{"formula": "a Si dangling bond (backed by two Si and one Ge) near the interface of SiO2 on Si0.5Ge0.5(001) strained to Si", "case": "0.8 Å into the Si0.5Ge0.5 from interface 2, total charge 0, reaction: Si• + HF → Si-F + H", "xc": "r²SCAN", "remark": "one path at one site in one model; the released atom ends up bonded, not free; not checked against measurements", "EIS relative to neutral DB + HF(g) [eV]": -0.12, "apparent activation energy relative to the separated neutral dangling bond and gas-phase HF [eV]": 1.10, "EFS − E(DB⁰) − E(HF, gas) [eV]": -0.99, "ΔE of reaction, isolated reactants to isolated products [eV]": 0.33}
{"formula": "the gas-phase reaction Ta(NtBu)(NEt2)3 + H2O → Ta(NtBu)(NEt2)2(OH) + HNEt2", "xc": "r2SCAN-D4//PBE0-D3(BJ)", "remark": "not checked against measurements", "ΔH_298K for the reaction [kJ mol⁻¹]": -55.3}